HSE12s run on hexagonal Zr3Pt2AuAl3(10-10) surface (#189), 17.7 Å thick finished: vacuum work function = 3.6 eV
HSE06+D3(BJ) run on trigonal NiTeS (#156), atomically thin sheet, layer count 2 finished: density of states within about 0.2 eV of the Fermi energy = 0.265 states/eV per atom
r2SCAN meta-GGA run on tetragonal LaIr2Ge2(100) surface (#129), 4.3 Å thick finished: surface formation energy = 1.4 J/m^2
MACE-MPA-0 (machine-learned potential) run on orthorhombic Sr4SnSiO8 (#22) finished: shear modulus (VRH average) = 30.33 GPa, polycrystalline Young's modulus (Hill) = 80.64 GPa, maximum zone-centre phonon frequency ω_max of the modelled cell = 833.5 cm-1, mixing enthalpy with respect to Fddd Sr2SiO4 and Fddd Sr2SnO4 = 16.50 meV atom⁻¹, isotropic Poisson ratio (VRH) = 0.329, polycrystalline longitudinal elastic wave velocity vl = 5.227 km/s
LDA+U run on monoclinic HfZrTi2O8 (#3) (remark: doubtful: it includes the strain energy of another functional's geometry) finished: mixing enthalpy with respect to P2/c ZrTiO4 and P2/c HfTiO4 = -10.51 meV atom⁻¹
DFT (PBEsol) run on tetragonal Hf2FePtSb2 (#122), neutral Fe(Sb) center, 24-atom host supercell, chemical potentials taken from the elemental phases (remark: doubtful) finished: formation energy E_f = 3.4 eV
rev-vdW-DF2 run on monoclinic ordered HfS1.5Te0.5 (#6), atomically thin sheet, layer count 2 finished: density of states within about 0.2 eV of the Fermi energy = 0.105 states/eV per atom
HSE06 hybrid DFT run on monoclinic AgNCO (#11), Se(Ag) center, site fraction 1/8 (remark: doubtful: it includes the strain energy of another functional's geometry) finished: energy of substitution = 1.9 eV